Simulation summary

Formula & Space group & System & Theory & Remark & Result \\
\hline
ZrPdGe & Pnma & neutral Pd vacancy, Pd-rich & DFT (r2SCAN) & - & formation energy 2.14 eV \\
caesium hexafluoroantimonate & R$\bar{3}$ & substitutional molybdenum on the antimony site & r2SCAN with HSE06 band edges & - & (0/+) level relative to the valence band maximum 4.18 eV; (0/+) level's depth below the conduction band minimum 3.67 eV; (−/0) level relative to the valence band maximum 6.71 eV; (−/0) level's depth below the conduction band minimum 1.14 eV \\
CuLa$_3$SiSe$_7$ & P6$_3$ & antisite silicon on the copper sublattice & r2SCAN+rVV10 with HSE06 band edges & further charges may be stable & (2+/3+) level relative to the valence band maximum 0.38 eV; (2+/3+) level's depth below the conduction band minimum 1.90 eV; (+/2+) level relative to the valence band maximum 0.97 eV; (+/2+) level's depth below the conduction band minimum 1.31 eV; (−/+) level relative to the valence band maximum 2.00 eV; (−/+) level's depth below the conduction band minimum 0.28 eV \\
SnLa$_2$O$_2$S$_3$ & Pnma & (001) surface, terminated by a half layer of La$_4$S$_6$, with Sn beneath, from the bulk band edges & DFT (r2SCAN) & - & ionization energy 4.98 eV \\
lithium ytterbium oxide & I4$_1$/amd & (001) surface, O-terminated, with LiYb beneath & DFT (r2SCAN) & - & perpendicular relaxation of the outermost oxygen atoms away from the slab's central plane -0.31 Å \\
scheelite lutetium vanadate & - & substitutional chromium on the lutetium site & r2SCAN with HSE06 band edges & - & (−/0) level relative to the valence band maximum 3.38 eV; (−/0) level's depth below the conduction band minimum 0.79 eV; (3−/−) level relative to the valence band maximum 3.94 eV; (3−/−) level's depth below the conduction band minimum 0.23 eV \\
Ag$_5$PtLa$_6$ & Cmmm & (100) surface, Ag5PtLa6-terminated, with Ag5PtLa6 beneath & DFT (r2SCAN) & - & vacuum work function 2.98 eV \\
L12 Pt$_3$Fe & - & (110) surface, terminated by a half layer of FePt, with 2 Pt beneath & DFT (r2SCAN) & - & tensile surface stress τ averaged over in-plane directions 2.9 N/m \\
zinc blende ZnSe & - & migration of the hydrogen interstitial, -1 charge state & DFT (r2SCAN) & this method missed its lab check & activation energy for 3D migration 1.11 eV \\
BeLiAs & P4/nmm & (100) surface, BeLiAs-terminated, with BeLiAs beneath, from the bulk band edges & DFT (r2SCAN) & - & E$_{vac}$ − E$_{CBM}$ 3.02 eV \\
rubidium vanadyl phosphate & P2$_1$2$_1$2$_1$ & (100) surface, O-terminated, with 2 O beneath, from the bulk band edges & r2SCAN+U & - & E$_{vac}$ − E$_{CBM}$ 3.21 eV \\
yttrium oxide carbodiimide & P6$_3$/mmc & (10$\bar{1}$1) surface, O-terminated, with N beneath & DFT (r2SCAN) & - & surface energy σ 1.13 J m-2 \\
V2O3(SeO4)2 & C2/c & Nb on V's site & r2SCAN with HSE06 band edges & further charges may be stable & emission FWHM at 300 K for electron capture in charge state +3 0.74 eV \\
Sm$_3$Si$_2$O$_6$Cl$_5$ & C2/m & neutral oxygen vacancy, site 4i at 0.05 0 0.19, O-rich & DFT (r2SCAN) & - & formation energy 5.45 eV \\
ordered Hg$_{0.125}$Cd$_{0.875}$Te & F$\bar{4}$3m & (110) surface, terminated by a half layer of Cd$_4$Te$_4$, with HgCd$_3$Te$_4$ beneath, from the bulk band edges & r2SCAN+rVV10 & - & ionization energy 5.60 eV \\
BaTi$_{0.476}$Sn$_{0.524}$O$_3$ & Pm$\bar{3}$m & random substitutional alloy & DFT (r2SCAN) & - & average Ti–O bond length 2.00 Å; average Sn–O bond length 2.07 Å \\
NbGaBa$_2$O$_6$ & Fm$\bar{3}$m & substitutional nitrogen on the oxygen site & r2SCAN with HSE06 band edges & - & emission FWHM at 300 K for electron capture in charge state 0 0.67 eV \\
Sc$_3$C$_4$ & P4/mnc & one carbon and one scandium atom with their lattice sites swapped, charge: 0 & DFT (r2SCAN) & ends as another defect, in which an exchanged atom lies far from the site that it was given & antisite pair formation energy (nearby sites) 6.23 eV \\
Heusler Co2ZrSn & Fm-3m & neutral Sn vacancy, Sn-rich & DFT (r2SCAN) & ends as Co on Sn's site beside a vacancy of Co & unrelaxed defect formation energy 4.97 eV; ΔM$_{net}$ 2 Bohr magnetons \\
La$_4$PSe$_3$ & Cmmm & (201) surface, La-terminated, with La$_2$PSe$_3$ beneath & r2SCAN+rVV10 & - & surface energy σ 0.78 J m-2 \\
diamond cubic Si & Fd-3m & Al on Si's site next to interstitial F & hybrid DFT (HSE06) & shallow levels aren't counted & only thermodynamically stable charge state 0 e \\
Ti$_2$PtBa$_4$O$_{10}$ & Cmce & oxygen vacancy, site 8f at 0 0.23 0.35 & DD-RSH-CAM & further charges may be stable & (+/2+) level relative to the valence band maximum 3.01 eV; (+/2+) level's depth below the conduction band minimum 2.14 eV; (0/+) level relative to the valence band maximum 3.28 eV; (0/+) level's depth below the conduction band minimum 1.88 eV \\
Ca3Ir4Ge4 & I-43m & (211) surface, ending in Ca (out of CaIrGe) over Ge and, on the other side, ending in IrGe (out of CaIrGe) over 2 Ir & DFT (r2SCAN) & - & avg. surface energy γ$_s$ 1.36 J m-2; mean surface stress (f$_{xx}$ + f$_{yy}$)/2 (tension positive) 1.1 N/m \\
Sr2ScSbO6 & P21/c & (010) surface, ending in 2 O over Sr2ScSbO2, from the bulk band edges & DFT (r2SCAN) & - & E$_{vac}$ − E$_{CBM}$ 2.27 eV \\
rock salt sodium bromide & - & bromine vacancy hopping, +1 charge state & hybrid DFT (HSE06) & - & migration barrier for a nearest-neighbor hop of 4.21 Å 0.72 eV \\
rutile (titanium(IV) oxide) & - & substitutional cobalt on the titanium site, in the growth that favours it most & r2SCAN with HSE06 band edges & - & ΔE$_f$(q = +1) with the Fermi energy at the VBM 0.84 eV; ΔE$_f$(q = 0) with the Fermi energy at the VBM 1.39 eV; ΔE$_f$(q = -1) with the Fermi energy at the VBM 2.36 eV; ΔE$_f$(q = -2) with the Fermi energy at the VBM 4.22 eV; ΔE$_f$(q = -3) with the Fermi energy at the VBM 7.25 eV \\
alpha-magnesium silver antimonide & - & magnesium vacancy & hybrid DFT (HSE06) & - & (−/0) level relative to the valence band maximum 0.00 eV; (−/0) level's depth below the conduction band minimum 0.30 eV; (2−/−) level relative to the valence band maximum 0.01 eV; (2−/−) level's depth below the conduction band minimum 0.28 eV \\
HfV2O7 & Pa-3 & interstitial H & r2SCAN with HSE06 band edges & - & zero-phonon line energy E$_{ZPL}$ for capture of a hole by the defect with charge 0 3.34 eV; reorganisation energy λ for hole capture by a centre of charge 0 1.01 eV; average phonon energy for hole capture in charge state 0 100 meV; lower bound on the electron–phonon coupling strength (Huang–Rhys S) for hole capture at defect charge 0 10.1; classical activation barrier to radiationless hole capture at a centre of charge 0 1.34 eV; photoluminescence peak energy for radiative recombination of a valence-band hole with the defect in charge state 0 2.33 eV \\
HfS1.256O0.744 & P-3m1 & random alloy & r2SCAN+rVV10 & - & ΔH$_f$ -2.42 eV/atom \\
Al$_4$Nb$_2$Sc & I4/mmm & (101) surface, terminated by a half layer of Sc, with Nb beneath & DFT (r2SCAN) & - & tensile surface stress τ averaged over in-plane directions 0.7 N/m \\
MnNiSe$_4$ & P2/m & - & r2SCAN+rVV10 & - & E$_{exf}$ 21.4 meV Å⁻²; exfoliation energy E$_{exf}$ 76 meV atom⁻¹; exfoliation energy from a more stable stacking 22.6 meV Å⁻²; density of states D(E$_F$) of the free-standing layer 0.25 per eV per atom; single-layer band overlap 0.12 eV \\
LiDyP4O12 & C2/c & (20-1) surface, ending in O over O and P, from the bulk band edges & DFT (r2SCAN) & 4f levels left out & ionization energy 10.23 eV \\